First-principles data

* *CH3Br → *CH3 + *Br on Al3Ti(110) (Al-terminated): harmonic transition-state theory on rev-vdW-DF2 (remark: this method missed its lab check on barriers) log10(k1/s⁻¹), forward step, T = 200 °C 6.5, log10(k1/s⁻¹), forward step, T = 300 °C 7.5, log10(k1/s⁻¹), forward step, T = 400 °C 8.3, log10 of the reverse rate constant in s⁻¹ at 300 °C, per site at unit coverages -5.2, log10 of the probability of reaction per surface impingement from the gas at 300 °C -4.2
* CF2 on Ge(100)(2×1) with a single OH and a single H on each dimer, the OH groups aligned on one side of the row, coverage 0.78 per nm², intact: r2SCAN+rVV10 (remark: at best metastable, as a reacted form is lower in r2SCAN+rVV10) net atoms-in-molecules (Bader) charge on the adsorbate -0.01 e, adsorption-induced vacuum level shift 0.01 eV
* clean W(110) surface, reaction Hf(NMe2)4 → C8H23HfN4* + H* (by C-H scission; Hf(NMe2)4 = tetrakis(dimethylamido)hafnium) at a full inhibitor layer of acetylacetone (enol) (bound by Hacac → C5H7O2* + ½ H2; 2.7 per nm²), less one molecule per cell,, 1.48 nm² cell, gas at 10 Pa: transition-state theory on rev-vdW-DF2//r2SCAN+rVV10 (remark: not checked against measurements; with estimated vibrations) Arrhenius activation energy of the reaction from the adsorbed state at 250 °C 0.20 eV, log10 k_fwd (k_fwd in s⁻¹, adsorbed reactant) at 250 °C 6.6, log kb (base 10, backward reaction, s⁻¹) at 250 °C 5.0, log10 of the reactive sticking probability at 250 °C -6.6
* amorphous mixed oxide of indium, gallium and zinc in the atomic proportions 1:1:4, Zn atom (bonded to 5 O; 3.15 Å from the defect) at an O vacancy holding one H (charge -1; as H on metal; the missing O was bonded to 1 In, 1 Ga and 1 Zn; nearest metals Ga at 2.0 Å, In at 2.1 Å, Zn at 2.4 Å, In at 3.2 Å and Zn at 3.5 Å): r2SCAN meta-GGA (remark: not checked against measurements; a learned potential made the glass; it may ionize in a larger cell; metals trap two of the electrons, and in HSE06 such forms are almost never as stable as charge +1; without the cell's charged background, about 0.2 eV higher per unit of positive charge; with the core hole its sign may differ) initial-state contribution to the Zn 1s binding energy shift from the average over Zn atoms in the defect-free film -0.14 eV, initial-state zinc 1s core-electron binding energy minus that of the same atom without the defect -0.05 eV
* TiI* + H* → Ti* + HI* over the N/Ti-terminated TiN (100) surface: harmonic transition-state theory on rev-vdW-DF2 (remark: this method missed its lab check on barriers; no saddle, and the path may rise further) log10 k_fwd (s⁻¹ per site, unit coverages) at 200 °C -9.6, log10 k_fwd (s⁻¹ per site, unit coverages) at 300 °C -5.5, log10 k_fwd (s⁻¹ per site, unit coverages) at 400 °C -2.7
* SiO2(101) (α-cristobalite, single SiOH: 4.9 nm⁻²), F atom (bonded to Sn; one of 2 alike) of intact adsorbed SnF4, coverage 0.61 per nm²: r2SCAN ΔSCF on r2SCAN+rVV10 geometries (remark: its lab check passed, but had no case like this) F 1s XPS peak position on a binding-energy scale zeroed at the adsorbate-free surface's vacuum level and calibrated with one measured line 690.75 eV
* silicon substituting for copper at the (211) twin boundary in θ-CuAl2, one solute atom per 0.74 nm²: r2SCAN meta-GGA (remark: not checked against measurements) ΔE_seg for the lowest-energy segregation site, bulk CuAl2 substitutional reference (negative = attractive) -0.16 eV
* amorphous mixed oxide of indium, gallium and zinc in the atomic proportions 3:1:1, O atom (bonded to 1 Ga and 2 Zn; 2.71 Å from the defect) at an O vacancy holding two H (charge 0; as two H on metals; the missing O was bonded to 1 In and 3 Zn; nearest metals Zn at 1.9 Å, Zn at 2.1 Å, In at 2.1 Å, Zn at 2.8 Å and Zn at 3.3 Å): LAK on r2SCAN geometries (remark: such values missed their lab check; a learned potential made the glass; the sign means little, as η is near 1) NQCC C_Q for ¹⁷O 4.02 MHz
* m-HfO2, As_O, charge -1, on the O site with 3 Hf at 2.04 to 2.14 Å, atom: O with 3 Hf at 2.08 to 2.18 Å and 1 O at 2.64 Å, 2.7 Å from the defect: r2SCAN ΔSCF (remark: such values missed their lab check) O 1s binding energy shift with respect to the corresponding site in the pristine bulk -0.73 eV, O 1s core-level shift with respect to the site-averaged pristine bulk value -0.97 eV, initial-state contribution to the O 1s core-level shift relative to the same site in the perfect crystal -0.49 eV, final-state relaxation contribution to the O 1s BE shift from the perfect-lattice value at the same site -0.24 eV
* gaseous NFCl, name: chlorofluoronitrogen: ωB97M-V without VV10//ωB97X-D3(BJ) (remark: not checked against measurements) static isotropic electronic polarizability α_iso 4.08 Å3
* 4H-SiC (No. 186), (B_C–N_C) defect complex, in its lowest form at each charge: DD-r2SCAN (remark: not checked against measurements) lowest of the three principal elastic dipole components, charge +1, Fermi level pinned to the VBM (positive = lattice dilation) -2.2 eV, P2 (principal elastic dipole components ordered P1 ≤ P2 ≤ P3, positive = expansive), q = +1, EF = E_VBM 2.8 eV, P1 in the +1 charge state for EF = Ev (elastic dipole principal values ordered P1 ≥ P2 ≥ P3, positive for dilatation of the crystal) 7.8 eV
* HfZrO4 (No. 65), W_Zr: HSE06 hybrid DFT ZPL energy for hole capture by the +1 charge state 3.02 eV, relaxation energy E_rel (hole capture, initial charge +1) 1.11 eV, mean phonon energy ħω for hole capture at q = +1 80 meV, Huang–Rhys factor (lower bound) for hole capture in the +1 charge state 14.0, classical barrier for nonradiative hole capture in charge state +1 0.81 eV, luminescence band maximum for radiative capture of a hole by the defect with charge +1 1.90 eV
* the gas-phase dissociative ionization e⁻ + Hf(NEtMe)3 → Hf(NEtMe)2 + NEtMe⁺ (rearranged) + 2 e⁻: PBE0-D3(BJ)//ωB97X-D3(BJ) (remark: not checked against measurements) thermochemical threshold at 0 K 9.16 eV
* Si(100)-(2×1), with one NH2 and one H on each dimer, and every NH2 on the same side of the row, band of the rock of NH2 bonded to Si (mixed with the Si-N stretch of NH2 bonded to Si; the lower in wavenumber of 2 such; 3 modes per cell) at the reacting site after the step N-H* + MoO2Cl2 → N-MoO2Cl* + HCl, 1.2 nm² cell: DFT (PBEsol) (remark: not checked against measurements; the product may have lower forms; rough, from few k-points) IIR per cell (in-plane, x + y) 170 km/mol
* F-adsorbed Al(111) (θ = 7.3 F/nm², initially adsorbate-free surface), reaction 1/2 F2(g) → F(surface), 0.83 nm² cell: rev-vdW-DF2//r2SCAN+rVV10 (remark: r2SCAN+rVV10 missed its lab check; a rebuilt layer, which a real surface needn't reach) mean ΔE_rxn from zero up to this coverage -4.40 eV, mean energy change of the reaction on going from 4.8 nm⁻² to this coverage -4.45 eV
* amorphous In-Zn oxide (In:Zn = 1:1), In atom (bonded to 5 O; to 6 O without the defect; 2.20 Å from the defect) at an O vacancy (charge 0; the missing O was bonded to 2 In and 1 Zn; nearest metals In at 1.7 Å, Zn at 2.0 Å, In at 2.2 Å, In at 3.1 Å and Zn at 3.8 Å): LAK on r2SCAN geometries (remark: such values missed their lab check, which had only other elements; a learned potential made the glass) indium-115 quadrupolar coupling C_Q 253 MHz